DFT results

We ran CCSD(T)//ωB97X-D3(BJ) on the gas-phase dissociative ionization e⁻ + 1-C6H12 → CH2CHCH2CH2 + C2H5⁺ + 2 e⁻ (parent molecule: 1-hexene) and found that its thermochemical threshold at 0 K is 11.84 eV.
We ran PBE0-D3(BJ)//ωB97X-D3(BJ) on the gas-phase dissociative ionization e⁻ + AlMe2I → AlMe2 + I⁺ + 2 e⁻ (remark: not checked against measurements) and found that its thermochemical threshold at 0 K is 14.07 eV.
When the ionizing collision of an electron with a free TiF₄(PH₃) molecule producing TiF₃(PH₃) + F⁺ + 2e is calculated with B2GP-PLYP-D3(BJ)//ωB97X-D3(BJ) (remark: not checked against measurements), the thermochemical threshold at 0 K is 22.84 eV.
We ran ωB97M-V//ωB97X-D3(BJ) on dissociative electron attachment to gas-phase Sn(SiH₃)₂ forming SiH₃⁻ and Sn(SiH₃) (remark: not checked against measurements) and found that its thermochemical threshold at 0 K is 0.78 eV.
When the gas-phase dissociative ionization e⁻ + MoCp2H2 → MoCp2H⁺ + H + 2 e⁻ is calculated with r2SCAN-D4//ωB97X-D3(BJ) (remark: not checked against measurements), the thermochemical threshold at 0 K is 8.78 eV.
We ran r2SCAN-D4//ωB97X-D3(BJ) on electron-attachment-induced OH loss from gas-phase CrO₂(OH) giving CrO₂⁻ (remark: not checked against measurements; the double hybrid and the other functionals disagree) and found that its thermochemical threshold at 0 K is 1.87 eV.
We ran PBE0-D3(BJ)//ωB97X-D3(BJ) on the gas-phase dissociative ionization e⁻ + Al(nPr)Cl → AlCl + nPr⁺ (rearranged) + 2 e⁻ (remark: not checked against measurements) and found that its thermochemical threshold at 0 K is 8.57 eV.
We ran PBE0-D3(BJ)//ωB97X-D3(BJ) on I atom elimination from IrI(CO)₃ upon gas-phase electron capture to leave the Ir(CO)₃⁻ anion (remark: not checked against measurements) and found that its thermochemical threshold at 0 K is 0.41 eV.
We ran B2GP-PLYP-D3(BJ)//ωB97X-D3(BJ) on the ionizing collision of an electron with a free As(O)H molecule producing AsO + H⁺ + 2e (remark: not checked against measurements) and found that its thermochemical threshold at 0 K is 15.95 eV.
We ran r2SCAN-D4//ωB97X-D3(BJ) on the gas-phase ion-pair formation e⁻ + TiCpH2 → TiCpH⁺ + H⁻ + e⁻ (remark: not checked against measurements) and found that its thermochemical threshold at 0 K is 8.31 eV.
We ran ωB97M-V//ωB97X-D3(BJ) on the gas-phase dissociative electron attachment e⁻ + SnHCl2 → SnHCl⁻ + Cl (remark: not checked against measurements) and found that its thermochemical threshold at 0 K is 1.05 eV.
We ran CCSD(T)//ωB97X-D3(BJ) on the gas-phase ion-pair formation e⁻ + GeH(OMe)2 → GeH(OMe)⁻ + OCH3⁺ (rearranged) + e⁻ (remark: not checked against measurements) and found that its thermochemical threshold at 0 K is 8.72 eV.
We ran B2GP-PLYP-D3(BJ)//ωB97X-D3(BJ) on the gas-phase DEA reaction CH₂FCF₃ + e⁻ → CH₂FCF₂ + F⁻ (parent molecule: 1,1,1,2-tetrafluoroethane) (remark: not checked against measurements) and found that its thermochemical threshold at 0 K is 1.91 eV.
When F atom elimination from ReF₂ upon gas-phase electron capture to leave the ReF⁻ anion is calculated with ωB97M-V//ωB97X-D3(BJ) (remark: not checked against measurements), the thermochemical threshold at 0 K is 3.96 eV.
When the gas-phase dissociative ionization e⁻ + Si(CH2Ph)(OMe)3 → Si(CH2Ph)(OMe)2⁺ + OCH3 + 2 e⁻ is calculated with PBE0-D3(BJ)//ωB97X-D3(BJ) (remark: not checked against measurements), the thermochemical threshold at 0 K is 10.80 eV.
We ran r2SCAN-D4//ωB97X-D3(BJ) on the gas-phase ion-pair formation e⁻ + Nb(vinyl)Cl4 → Nb(vinyl)Cl3⁺ (rearranged) + Cl⁻ + e⁻ (remark: not checked against measurements) and found that its thermochemical threshold at 0 K is 6.88 eV.
When the gas-phase ion-pair formation e⁻ + i-C4H10 → tBu⁺ + H⁻ + e⁻ (parent molecule: isobutane) is calculated with ωB97M-V//ωB97X-D3(BJ) (remark: not checked against measurements), the thermochemical threshold at 0 K is 9.90 eV.
We ran r2SCAN-D4//ωB97X-D3(BJ) on the gas-phase ion-pair formation e⁻ + CH3CO → CMe⁺ + O⁻ + e⁻ (parent molecule: acetyl radical) (remark: not checked against measurements) and found that its thermochemical threshold at 0 K is 15.08 eV.
We ran B2GP-PLYP-D3(BJ)//ωB97X-D3(BJ) on the gas-phase ion-pair formation e⁻ + AlF(NH2) → AlF⁺ + NH2⁻ + e⁻ (remark: not checked against measurements) and found that its thermochemical threshold at 0 K is 11.30 eV.
When the gas-phase electron–GeCl₄(NH₃) collision process yielding the GeCl₃(NH₃)⁺ fragment ion, a neutral Cl atom and 2 free electrons is calculated with B2GP-PLYP-D3(BJ)//ωB97X-D3(BJ) (remark: not checked against measurements), the thermochemical threshold at 0 K is 9.77 eV.
We ran PBE0-D3(BJ)//ωB97X-D3(BJ) on the GeCl₂⁺ + H₂O + 2e⁻ channel in electron ionization of gas-phase GeCl₂(OH₂) (remark: not checked against measurements) and found that its thermochemical threshold at 0 K is 10.57 eV.
We ran CCSD(T)//ωB97X-D3(BJ) on the gas-phase dissociative electron attachment e⁻ + Se(tBu)Cl → SeCl + tBu⁻ (remark: not checked against measurements) and found that its thermochemical threshold at 0 K is 2.63 eV.
When the gas-phase electron–AlH(NiPr₂) collision process yielding the Al(NiPr₂)⁺ fragment ion, a neutral H atom and 2 free electrons is calculated with ωB97M-V//ωB97X-D3(BJ) (remark: not checked against measurements), the thermochemical threshold at 0 K is 9.07 eV.
When the gas-phase dissociative electron attachment e⁻ + CoCp → Co + Cp⁻ is calculated with CCSD(T)//ωB97X-D3(BJ) (remark: not checked against measurements), the thermochemical threshold at 0 K is 1.67 eV.
We ran B2GP-PLYP-D3(BJ)//ωB97X-D3(BJ) on the gas-phase dissociative ionization e⁻ + MoHF → MoH⁺ + F + 2 e⁻ (remark: not checked against measurements) and found that its thermochemical threshold at 0 K is 12.60 eV.
We ran r2SCAN-D4//ωB97X-D3(BJ) on the gas-phase dissociative ionization e⁻ + AlF3(py) → AlF3 + pyridine⁺ + 2 e⁻ (py: pyridine) (remark: not checked against measurements) and found that its thermochemical threshold at 0 K is 10.71 eV.
When the gas-phase dissociative electron attachment e⁻ + SiMe2(OSiMe3)2 → (CH3)3SiOSi(CH3)2OSi(CH2)(CH3)2⁻ + H (parent molecule: octamethyltrisiloxane) is calculated with ωB97M-V//ωB97X-D3(BJ) (remark: not checked against measurements), the thermochemical threshold at 0 K is 2.91 eV.
We ran B2GP-PLYP-D3(BJ)//ωB97X-D3(BJ) on the gas-phase ion-pair formation e⁻ + PHBr → PBr⁺ + H⁻ + e⁻ (remark: not checked against measurements) and found that its thermochemical threshold at 0 K is 11.39 eV.
We ran B2GP-PLYP-D3(BJ)//ωB97X-D3(BJ) on the gas-phase dissociative ionization e⁻ + CuCp(C2H4) → Cu(C2H4) + Cp⁺ + 2 e⁻ (remark: not checked against measurements) and found that its thermochemical threshold at 0 K is 12.21 eV.
We ran r2SCAN-D4//ωB97X-D3(BJ) on the gas-phase electron–CCl₂Br₂ collision process yielding the CCl₂Br⁺ fragment ion, a neutral Br atom and 2 free electrons and found that its thermochemical threshold at 0 K is 10.04 eV.
When the gas-phase dissociative ionization e⁻ + SiMe3(NCO) → SiMe2(NCO)⁺ + CH3 + 2 e⁻ is calculated with ωB97M-V//ωB97X-D3(BJ) (remark: not checked against measurements), the thermochemical threshold at 0 K is 10.42 eV.
We ran B2GP-PLYP-D3(BJ)//ωB97X-D3(BJ) on electron-attachment-induced CH₃ loss from gas-phase NiPr giving CH₃CHN⁻ (parent molecule: isopropylnitrene) (remark: not checked against measurements) and found that its thermochemical threshold at 0 K is 0.20 eV.